DFT results

Calculations on tricarbonyl(trimethylenemethane)ruthenium adsorbed on a full inhibitor layer of butanethiol (bound by BuSH + OH* → C4H9S* + H2O; 2.7 per nm²), less one molecule per cell, on amorphous TiO2 surface with an OH density of 4.1 nm⁻² (cell footprint 1.46 nm²) with transition-state theory on optB88-vdW//r²SCAN+rVV10 (remark: not checked against measurements; one patch of a glass that a learned potential made; with estimated vibrations) yield a k_B T² d ln k_des/dT for molecular desorption at 250 °C of 0.67 eV, a log10 of the first-order rate constant for molecular desorption in s⁻¹ at 150 °C of 9.6, a log10 of the first-order rate constant for molecular desorption in s⁻¹ at 250 °C of 11.1 and a log10 of the first-order rate constant for molecular desorption in s⁻¹ at 350 °C of 12.1.